[PBEsol] Fe2 Pd1 Pt1 in Cmmm, at 4 gigapascals: lattice constant a = 5.329 Å, lattice constant b = 7.405 Å, lattice constant c = 2.663 Å, density = 13.06 g/cm³, mean distance to the nearest neighbour = 2.641 Å, shortest distance from Fe to its first shell of neighbours = 2.641 Å
[LDA] disilver selenide in Cmcm, unrelaxed symmetry: Cmcm: lattice constant a = 4.502 Å, lattice constant b = 7.797 Å, lattice constant c = 7.101 Å, density = 7.853 g/cm³, mean distance to the nearest neighbour = 2.516 Å, shortest distance from Ag to another atom = 2.482 Å [lab value: Ag2Se (α, orthorhombic, P212121): density = 8.25 g/cm³ (pycnometric)]
[PBE] Au1 Sb1 Te2 in R3̄m: lattice constant a = 4.303 Å, lattice constant c = 20.80 Å, density = 8.571 g/cm³, mean distance to the nearest neighbour = 2.991 Å
[PBEsol] Ca6 Hf1 O8 in Fm3̄m: lattice constant a = 9.486 Å, density = 4.256 g/cm³, mean distance to the nearest neighbour = 2.240 Å
[PBEsol] Co2 Cu3 Ni3 in P4mm, -1% (110) biaxial strain: lattice constant a = 2.476 Å, lattice constant c = 13.90 Å, density = 9.448 g/cm³, mean distance to the nearest neighbour = 2.428 Å, shortest distance from Ni to its first shell of neighbours = 2.409 Å, longest distance from Ni to its first shell of neighbours = 2.496 Å
[PBEsol] ordered CoAs₀.₅Sb₀.₅ in Cm: lattice constant a = 6.302 Å, lattice constant b = 10.96 Å, lattice constant c = 5.102 Å, density = 8.894 g/cm³, mean distance to the nearest neighbour = 2.355 Å, β of the conventional cell = 90.79 °
[PBE] CoPtNi2 in C2/m: lattice constant a = 8.502 Å, lattice constant b = 2.632 Å, lattice constant c = 4.474 Å, density = 12.54 g/cm³, mean distance to the nearest neighbour = 2.531 Å, β of the conventional cell = 100.6 °
[PBEsol] zinc-blende boron monophosphide: lattice constant a = 4.521 Å, density = 3.003 g/cm³, mean distance to the nearest neighbour = 1.958 Å, shortest distance from B to its first shell of neighbours = 1.958 Å, longest distance from B to its first shell of neighbours = 1.958 Å [lab value: a = 4.538 Å, density = 2.9 g/cm³ (sphalerite, low-temperature form)]
[r²SCAN] Ag3Cu3Sn2 in P-6m2, -1.2% uniaxial strain along [1-100]: lattice constant a = 5.795 Å, lattice constant c = 4.512 Å, density = 9.437 g/cm³, mean distance to the nearest neighbour = 2.792 Å, shortest distance from Sn to its first shell of neighbours = 2.833 Å, longest distance from Sn to its first shell of neighbours = 2.933 Å
[PBEsol] Nd1 Ni1 O3 in Pm3̄m, at 3 gigapascals: lattice constant a = 3.715 Å, density = 8.130 g/cm³, mean distance to the nearest neighbour = 2.011 Å, mean distance from the Nd site to its 12 nearest neighbours = 2.627 Å
[PBEsol] IrRhNiAl3 in P4mm: lattice constant a = 2.956 Å, lattice constant c = 8.774 Å, density = 9.418 g/cm³, mean distance to the nearest neighbour = 2.536 Å
[PBE] MgMnOSe in Pm, +1% biaxial strain in the (010) plane: lattice constant a = 6.333 Å, lattice constant b = 3.298 Å, lattice constant c = 6.534 Å, density = 4.638 g/cm³, mean distance to the nearest neighbour = 2.275 Å, shortest distance from Mg to its first shell of neighbours = 2.156 Å